DFT results

Task: estimate the GLLB-SC result for NaAlTe2 in I4/mcm (-1% biaxial strain in the (001) plane) (remark: doubtful).
Answer: reciprocal of the direction-averaged inverse hole effective mass 0.513 m0

Task: estimate the DFT (PBEsol) result for Al3P2As in P3m1, trigonal.
Answer: reciprocal of the direction-averaged inverse hole effective mass 0.301 m0, Voigt–Reuss–Hill shear modulus 43.26 GPa, aggregate Young's modulus Y (VRH) 109.8 GPa, C11 145.3 GPa and C12 50.68 GPa

Task: estimate the r2SCAN meta-GGA result for Zr2N2S in P63/mmc (+3% uniaxial strain along [1-100]).
Answer: reciprocal of the direction-averaged inverse hole effective mass 0.495 m0, strain-induced change in total energy 7.608 meV/atom and axial stress under uniaxial loading (tensile positive) 5.593 GPa

Q: What does PBE+D3(BJ) give for In3GaSe3S in P3m1, trigonal (-1.5% biaxial strain in the (0001) plane)?
A: The reciprocal of the direction-averaged inverse hole effective mass is 0.218 m0, the strain-induced change in total energy is 3.358 meV/atom and the direction-averaged in-plane stress σip (positive for tension) is -1.348 GPa.

Task: estimate the r2SCAN+D3(BJ) result for Al2TeSe in P63mc, hexagonal.
Answer: reciprocal of the direction-averaged inverse hole effective mass 0.435 m0, Voigt–Reuss–Hill shear modulus 16.64 GPa, aggregate Young's modulus Y (VRH) 41.53 GPa, C11 86.80 GPa and C12 22.61 GPa

Q: What does GLLB-SC give for InAlP2 in P3m1?
A: The reciprocal of the direction-averaged inverse hole effective mass is 0.345 m0.

Q: What does DFT (PBEsol) give for rutile titanium(IV) oxide in P42/mnm, tetragonal (+1.8% shear strain between [110] and [001])?
A: The reciprocal of the direction-averaged inverse hole effective mass is 2.990 m0, the strain-induced change in total energy is 1.106 meV/atom and the shearing stress is 2.139 GPa.
Measurements on unstrained TiO2 (anatase, I41/amd) find a hole mass of 0.8 m_e.

Q: What does DFT-LDA give for Al3PAs2 in P3m1, trigonal?
A: The reciprocal of the direction-averaged inverse hole effective mass is 0.270 m0, the Voigt–Reuss–Hill shear modulus is 44.86 GPa, the aggregate Young's modulus Y (VRH) is 113.1 GPa, the C11 is 147.2 GPa and the C12 is 49.22 GPa.

Task: estimate the r2SCAN+D3(BJ) result for CsPbI3 in Pm-3m (on the lattice of CsPbBr3).
Answer: reciprocal of the direction-averaged inverse hole effective mass 0.049 m0, Voigt–Reuss–Hill shear modulus 14.09 GPa, aggregate Young's modulus Y (VRH) 37.86 GPa, C11 95.74 GPa and C12 12.56 GPa

Task: estimate the r2SCAN meta-GGA result for Cu2LiScF6 in Fm-3m, cubic (at 6 GPa) (remark: doubtful).
Answer: reciprocal of the direction-averaged inverse hole effective mass 6.361 m0

Q: What does RPBE give for ZnSc2TiO6 in R3, rhombohedral?
A: The reciprocal of the direction-averaged inverse hole effective mass is 1.605 m0.

Task: estimate the r2SCAN meta-GGA result for InBPSb in R3m, rhombohedral.
Answer: reciprocal of the direction-averaged inverse hole effective mass 0.159 m0, Voigt–Reuss–Hill shear modulus 49.12 GPa, aggregate Young's modulus Y (VRH) 121.4 GPa, C11 144.1 GPa and C12 38.76 GPa

Task: estimate the r2SCAN meta-GGA result for LaYLu2O6 in Pm, monoclinic (+2% uniaxial strain along [100]).
Answer: reciprocal of the direction-averaged inverse hole effective mass 1.156 m0, strain-induced change in total energy 1.914 meV/atom and axial stress under uniaxial loading (tensile positive) 2.560 GPa

Task: estimate the SCAN result for SiGeO4 in P1, triclinic (at 4 GPa).
Answer: reciprocal of the direction-averaged inverse hole effective mass 2.333 m0

Task: estimate the DFT (PBEsol) result for double perovskite LiSr2ReO6 in Fm-3m, cubic (+3% uniaxial strain along [111], other dimensions held) (remark: doubtful).
Answer: reciprocal of the direction-averaged inverse hole effective mass 1.538 m0

Q: What does DFT-LDA give for pyrite-type HAlO2 (+0.8% uniaxial strain along [001])?
A: The reciprocal of the direction-averaged inverse hole effective mass is 1.081 m0.